DFT results

crystal; space group; case; method; volume [Å³ per atom]
Lu₄SbSe₃; No. 139; -; MACE-MPA-0 (machine-learned potential); 23.9
HfIn₂SiO₇; No. 8; [001] axis strained uniaxially by +0.8%; DFT-HSE06; 13.6
GaAl₃Ba₂Se₈; No. 6; -; DFT-HSE06; 29.3
WPt7; Fm-3m; -; DFT-HSE06; 15.2
FeGe₂; No. 123; ferromagnetic (100) sheets with alternating magnetization; MS0; 14.4
HfTiNi2Si2; Amm2; -1.5% biaxial strain in the (001) plane; DFT-PBEsol; 14.0
TiCl₂; No. 42; -; PET-OMAD-S+D3(BJ) (machine-learned potential); 17.9
NiRh₂Ru₇; No. 156; biaxially strained by -3% in the (0001) plane; DFT-PBEsol; 12.6